First-principles data

| Compound | Theory | Magnetisation with spins free to turn [T] | Net moment per magnetic atom with spins free to turn [μB] |
|---|---|---|---|
| h-ScFeO3 | r2SCAN+U | 0.00 | 0.00 |